- gas-phase reaction SiHCl3 → SiCl3 + H: PBE0-D3(BJ) bond dissociation enthalpy at 298 K 363.9 kJ/mol, entropy of reaction at 298 K and 1 bar 120 J/(mol K)
- gas-phase reaction SnH3Ph → SnH3 + Ph: CCSD(T)//PBE0-D3(BJ) (remark: not checked against measurements) bond dissociation enthalpy at 298 K 326.3 kJ/mol